C4H14F5InN2 (Ibam); r2SCAN+rVV10 shifted to the HSE06 gap; index of refraction along a at a wavelength of 589 nm: 1.52; refractive index n along [010] at λ = 589 nm: 1.51; n_c(589 nm): 1.52
BiSr2KF8 (I4/mmm); r2SCAN shifted to the HSE06 gap; photon energy hν at the 1 per micron onset of direct absorption: 7.14 eV; calculated absorption onset energy minus bandgap: 0.08 eV; photon energy hν at the 10 per micron onset of direct absorption: 7.19 eV; direct-transition absorption coefficient α(589 nm): 0.00 per μm; ideal solar cell efficiency for a 0.5 μm thick absorber with direct absorption only: 0.0 %
V16FeO41 (Pmm2); r2SCAN+U+rVV10; formation enthalpy: -2.19 eV atom⁻¹
IrCs2O2Cl4 (I4/mmm); r2SCAN+rVV10; Ir local moment: 0.28 Bohr magnetons; O local moment: 0.25 Bohr magnetons
Sn6Ir4Ca (I-42m); DFT (r2SCAN); avg. Bader vol. (Ca): 14.1 Å^3; avg. Bader vol. (Ir): 23.4 Å^3; avg. Bader vol. (Sn): 21.5 Å^3
Nb2ErRb3O8 (P-3m1); DFT (r2SCAN); n-type DOS effective mass: 1.8 m_e; electron effective density of states (Nc) at room temperature: 6e+19 cm⁻³; ΔE to next CB: 0.00 eV; effective mass of a hole (m*_h): 3.9 m_e; m*_DOS,h: 8.9 m_e; valence-band effective DOS at room temperature: 6.6e+20 cm⁻³
SnNpNa2O6 (P2_1/c); r2SCAN+U; Np spin moment magnitude (with SOC): 0.96 Bohr magnetons
YCe2Na3Se6 (C2/m); hybrid DFT (HSE06); calculated smallest direct gap: 3.07 eV
Ta2IrB2 (Immm); DFT (r2SCAN); first-neighbor distance r(B–B): 1.82 angstrom; closest Ir–B contact distance: 2.23 angstrom; closest Ta–B contact distance: 2.43 angstrom
AlBiS (C2/m); r2SCAN+rVV10; V/N: 28.1 Å3/atom
LaCo2Ni3 (Pmma); DFT (r2SCAN); normalized volume derivative of the magnetic moment, (V/M)(dM/dV): 0.70; bulk modulus −V(∂P/∂V): 120 GPa
ZrAuZn (P63/mmc); DFT (r2SCAN); incompressibility: 133 GPa
Zr2Ni4GaSb (P-3m1); DFT (r2SCAN); density of states at the Fermi level: 0.55 per eV per atom
Pb2AgBaF8 (P-1); hybrid DFT (HSE06); calculated band gap: 2.48 eV
MoV2Te6 (C2/m); r2SCAN+rVV10; elastic tensor component C46: 10.9 GPa
YMg4 (I4/m); DFT (r2SCAN); intraband plasma frequency: 3.95 eV; root-mean-square Fermi velocity: 5.13 ×10⁵ m/s; product of resistivity and mean free path: 17.9 ×10⁻¹⁶ Ω m²; ω_p,min: 3.74 eV; largest principal value of ω_p: 4.34 eV; ρ_0λ along the best axis: 16.0 ×10⁻¹⁶ Ω m²
FeSc6As2 (P-62m); DFT (r2SCAN); Curie temperature T_C: 183 K; mean-field transition temperature T_MF: 253 K; Θ_CW: 253 K; energy span of the magnon dispersion: 83 meV
Ac(CN2)Cl (P21/m); DFT (r2SCAN); energy offset between the first and second valence bands: 0.01 eV
RhCaSi3 (I4mm); DFT (r2SCAN); average QTAIM charge of Ca: 1.39 e; average QTAIM charge of Rh: -1.59 e; average QTAIM charge of Si: 0.07 e
AlAsO4 (C2221); DFT (r2SCAN); electron band mass: 0.54 m_e
hexagonal GaPtMn (P6_3/mmc); DFT (r2SCAN); Mn spin moment magnitude (with SOC): 4.05 Bohr magnetons; total spin magnetization with SOC: 4.11 μB per formula unit
C12H15NO5S (P2_1); r2SCAN+rVV10; energy above the ground-state hull: 196 meV atom⁻¹; energy of cohesion: 4.75 eV atom⁻¹; volumetric mass density: 1.54 g/cm3
ordered FeSe0.5S1.5 (Pm); hybrid DFT (HSE06); calculated band gap: 1.90 eV
Ba2RuIrSi2 (P-4m2); r2SCAN+rVV10; reflectivity (450 nm): 38 %; reflectivity (550 nm): 29 %; reflectivity (633 nm): 35 %; reflectivity (650 nm): 38 %